{"compound": "InMe3 adsorbed on GaN(0001), with H on three in four of the top Ga atoms", "system": "coverage 0.95 per nm², intact", "method": "r2SCAN+rVV10", "remark": "the slab has an unscreened polarization field; at best metastable, as a reacted form is lower in r2SCAN+rVV10; a bond of the surface opens", "shortest interfacial C-Ga bond, adsorbate C to substrate Ga [Å]": 2.14, "shortest interfacial In-H bond, adsorbate In to substrate H [Å]": 1.84, "largest In-C bond length change, adsorbed minus free molecule [Å]": 0.172, "largest C-H bond length change, adsorbed minus free molecule [Å]": 0.011}